First-principles data

crystal, space group, system, method, result
Hf2PtNiSi2, R3m, "Au substituting for Pt, 1 in 4", r²SCAN, lattice constant a 4.191 Å; lattice constant c 20.58 Å; mean distance from the doped site to its 8 nearest neighbours 2.649 Å; change in volume per atom 0.513 %
YTlSeTe, P-6m2, -, HSE, lattice constant a 4.286 Å; lattice constant c 16.05 Å